Q: What does DFT-HSE06 give for C14H19BF2O3 (space group P-1, #2)?
A: The theoretical least direct gap is 4.47 eV and the theoretical band gap with spin-orbit coupling is 4.47 eV.

Task: estimate the DFT-r2SCAN result for Rh3Mg2P (space group R-3m, #166).
Answer: mean Bader charge (Mg) 1.60 e, mean Bader charge (Rh) -0.96 e and mean Bader charge (P) -0.34 e

Q: What does DFT-r2SCAN give for Ba16Pt3Ag5 (space group Cm)?
A: The electrons per atom (filled shells, Ba 5p) is 6.0, the band centre from the Fermi level (filled shells, Ba 5p) is -14.56 eV, the electrons per atom (filled shells, Pt 5d) is 9.5, the band centre from the Fermi level (filled shells, Pt 5d) is -3.10 eV, the electrons per atom (filled shells, Ag 4d) is 9.9 and the band centre from the Fermi level (filled shells, Ag 4d) is -5.22 eV.

Q: What does r²SCAN+rVV10 give for Bi2DyNa3Se6 (space group C2/m, #12)?
A: The distance to the next valence band is 0.39 eV.